Computed values

Calculations on Cr₆Ni₁₆Ge₇ (space group I-42m) with DFT (PBE) yield an a-axis length of 7.999 Å and a length of lattice vector c of 11.34 Å.